Formula & System & Theory & Remark & Nuclear quadrupole coupling constant C_Q of ²H [MHz] & Electric field gradient asymmetry parameter \\
\hline
low-density a-InGaZnO₄ (ρ = 4.75 g/cm³) & H atom (of a hydroxyl; nearest O at 0.971 and 2.58 Å; its O has Zn at 2.08 Å (which has 4 O), Zn at 2.13 Å (4 O), In at 2.17 Å (5 O)) at interstitial H (charge -1; as a hydroxyl; nearest metals Zn at 2.5 Å, In at 2.6 Å, Zn at 2.6 Å, In at 3.0 Å and Zn at 3.0 Å) & LAK on r2SCAN geometries & such values missed their lab check, which had only other elements; a learned potential made the glass; it may ionize in a larger cell; metals trap two of the electrons, and in HSE06 such forms are almost never as stable as charge +1 & 0.285 & 0.05 \\